Calculated properties

- InSb (F-43m) with Si on 3.12% of the In sites (4.5×10²⁰ cm⁻³), periodic array of neutral dopants, at the undoped r2SCAN+rVV10 lattice, no spin-orbit coupling: HSE06 on r2SCAN geometries (remark: this method missed its lab check; the sampled k-points may miss some valleys) m*_opt (electrons) 0.172 m₀, bare plasma energy 1.90 eV